- AlSi (P2_1/m, monoclinic): DFT (r2SCAN) mean distance between the aluminum site and the 6 closest atoms 2.664 Å
- ordered Sc0.5Al0.5N (C2/m, monoclinic): DFT-PBEsol mean distance between the aluminum site and the 6 closest atoms 2.107 Å
- Al4Se3STe2 (C2, monoclinic): hybrid DFT (HSE06) (remark: doubtful: the result may have an error that comes from the set-up or the analysis) mean distance between the aluminum site and the 6 closest atoms 2.671 Å
- Al4YLa3S12 (Pm, monoclinic): DFT (r2SCAN) mean distance between the aluminum site and the 6 closest atoms 2.442 Å